Simulation summary

At the vdW-DF-cx level, Ti substituting for Nb in LuNbSe₄ [P-6m2] (doped at 1 in 4, biaxially strained by -1% in the (0001) plane) shows an electronic DOS in a window of about ±0.4 eV centered on the Fermi energy of 0.749 states/eV per atom and a largest local spin magnetic moment μ_spin of 0.001 μ_B. At the PBE level, the (110) facet of NiFe [P4/nmm] (t_film = 7.0 Å) shows an electron work function of 4.49 eV. According to revPBE, the (001) surface of B20 RuGe [P213] (4.8 Å film) (remark: doubtful: it includes the strain energy of another functional's geometry) has an E_surf of 1.10 J m-2. According to PBE, the (111) surface of Cu2O [Pn-3m] (5.0 Å film) has a nearest-neighbor distance averaged over all atoms of 1.859 Å, a film thickness measured between the outermost atomic centers of 4.044 Å and a shortest interatomic distance of 1.837 Å. At the PBEsol level, a neutral H interstitial in SnGe2 [P3m1] (24-atom cell, Ge-rich) shows an energy of formation of 1.16 eV. At the PET-OMat-S (machine-learned potential) level, ordered Ta₀.₅Nb₀.₅N [P-6m2] shows a min. optical phonon freq. at Γ (imag. as negative) of 169.0 cm^-1. According to revTPSS, Sn substituting for Sb in ordered AlAs₀.₅Sb₀.₅ [P-4m2] (sublattice concentration 1/8) (remark: doubtful: it includes the strain energy of another functional's geometry) has an energy of substitution of 1.36 eV. According to r²SCAN+D3(BJ), In₄Te₂SeS [Cm] has an effective mass of electrons of 0.10 m_0. According to r2SCAN, Hf₃Mo₂WC₃N₃ [P31m] (remark: doubtful: it includes the strain energy of another functional's geometry) has a ΔE_mix vs. P3m1 HfMoCN and P3m1 HfWCN of -0.886 meV per atom. At the PBEsol level, Ga3Al2P2As3 [Imm2] (remark: doubtful: it includes the strain energy of another functional's geometry) shows a ΔE_f of -0.39 eV per atom. At the WC level, the (11-20) surface of InAlSb2 [P3m1] (8.9 Å film) shows a CBM depth below vacuum of 3.90 eV. At the WC level, the (10-10) facet of CoZn [P6₃/mmc] (t_film = 4.5 Å) shows a net spin moment of 0.73 μ_B/atom. According to PBE, Pb substituting for Bi in LiBiSn₂O₆ [R3] (sublattice concentration 1/4) has a lattice parameter a of 5.475 Å, a c-axis length of 16.25 Å, a ⟨d⟩ from the doped site to its 3 NNs of 2.323 Å and a change in cell volume per atom of -0.247 %. At the LDA level, the (110) surface of CrTiHfN3 [I4mm] (6.5 Å film) shows a net spin moment of 0.43 μ_B/atom. At the SCAN level, the neutral O vacancy in cubic barium zirconate [Pm-3m] (40-site supercell) (remark: doubtful) shows a net spin magnetisation per cell of 0.250 μ_B and a largest local spin magnetic moment μ_spin of 0.018 μ_B. According to r2SCAN, Al substituting for Si (site 1 of 12) in ordered Sn₀.₀₆₂₅Ge₀.₁₈₇₅Si₀.₇₅ [Cm] (sublattice concentration 1/36) has a calculated max. energy gap near E_F of 0.496 eV and a calculated energy gap between occupied and unoccupied states of 0.000 eV.